We ran r²SCAN+rVV10 on tetragonal Al6MgAs4Se4 in I-42m and found that its magnetic moment per atom is 0.00 Bohr magnetons per atom.

We ran GGA-PBEsol on tetragonal FeZr3 in I-42m and found that its magnetic moment per atom is 0.00 Bohr magnetons per atom.

When hexagonal Au3Nb2Ti3C4 in P63/mmc is calculated with GGA-PBEsol, the magnetic moment per atom is 0.00 Bohr magnetons per atom.

When tetragonal In4Au4Ba in P42/nmc is calculated with r2SCAN meta-GGA, the magnetic moment per atom is 0.00 Bohr magnetons per atom.

We ran r2SCAN meta-GGA on orthorhombic Al4Zn2Au3Pd3 in Immm and found that its magnetic moment per atom is 0.00 Bohr magnetons per atom.

We ran r²SCAN+D4 on α-As2Te3 in C2/m and found that its magnetic moment per atom is 0.00 Bohr magnetons per atom.

When TaGe2 in P6222 is calculated with r2SCAN meta-GGA, the magnetic moment per atom is 0.00 Bohr magnetons per atom.

We ran r2SCAN meta-GGA on MoPt2-type Ni2V and found that its magnetic moment per atom is 0.00 Bohr magnetons per atom.

When YAgHfTe4 in P2/m is calculated with r²SCAN+rVV10, the magnetic moment per atom is 0.00 Bohr magnetons per atom.

We ran r2SCAN meta-GGA on Zr9Mo4O3 in P63/mmc and found that its magnetic moment per atom is 0.00 Bohr magnetons per atom.

When tetragonal W7LaCa7SbO32 in P-4 is calculated with r2SCAN meta-GGA, the magnetic moment per atom is 0.00 Bohr magnetons per atom.

When 2H-NbTe2 is calculated with r²SCAN+rVV10 (remark: the magnetic order is undecided), the magnetic moment per atom is 0.00 Bohr magnetons per atom.

When rhombohedral TaTlF6 in R-3m is calculated with r2SCAN meta-GGA, the magnetic moment per atom is 0.00 Bohr magnetons per atom.

When MAB phase AlMo2B2 is calculated with GGA-PBEsol, the magnetic moment per atom is 0.00 Bohr magnetons per atom.

We ran r²SCAN+rVV10 on trigonal Mg10C9N18Br2 in P-3m1 and found that its magnetic moment per atom is 0.00 Bohr magnetons per atom.

We ran r2SCAN meta-GGA on warwickite-type ScMgBO4 and found that its magnetic moment per atom is 0.00 Bohr magnetons per atom.

When orthorhombic GeF2 in P212121 is calculated with r²SCAN+rVV10, the magnetic moment per atom is 0.00 Bohr magnetons per atom.

We ran PBE0 on hexagonal WO3 in P63cm and found that its magnetic moment per atom is 0.00 Bohr magnetons per atom.

When warwickite-type MgInO4B is calculated with r²SCAN+rVV10, the magnetic moment per atom is 0.00 Bohr magnetons per atom.

When Hf4AlC3 in P63/mmc is calculated with r2SCAN meta-GGA, the magnetic moment per atom is 0.00 Bohr magnetons per atom.

When trigonal ZnMgLi6P in P3m1 is calculated with r2SCAN meta-GGA, the magnetic moment per atom is 0.00 Bohr magnetons per atom.

When Zn11InTe8Se4 in P1 is calculated with r²SCAN+rVV10, the magnetic moment per atom is 0.00 Bohr magnetons per atom.

We ran r2SCAN meta-GGA on trigonal BeNi3Si2 in P-3m1 and found that its magnetic moment per atom is 0.00 Bohr magnetons per atom.

When Mo2AlSi in Cmcm is calculated with r2SCAN meta-GGA, the magnetic moment per atom is 0.00 Bohr magnetons per atom.